We ran an optimally tuned hybrid (PBE-based, with a spin-orbit correction) on orthorhombic CdHgMgCs₂Te₄ (space group I222, No. 23) and found that its theoretical difference between the minimum direct gap and the fundamental gap with the optimally tuned hybrid functional is 0.00 eV. We ran an optimally tuned hybrid (PBE-based, with a spin-orbit correction) on GaGe2Si2As (space group P3m1) and found that its theoretical difference between the minimum direct gap and the fundamental gap with the optimally tuned hybrid functional is 0.19 eV.